{"compound": "NdZnSbO", "space_group": "P4/nmm", "method": "r2SCAN+rVV10", "shear modulus μ [GPa]": 31, "elastic modulus [GPa]": 81}
{"compound": "Li12Cd6In (0001) surface", "space_group": "#148", "method": "DFT-r2SCAN", "remark": "on (0001), with the saddle 0.54 eV below the gas", "r2SCAN activation energy for H2O dissociation from the gas phase [eV]": 0.00}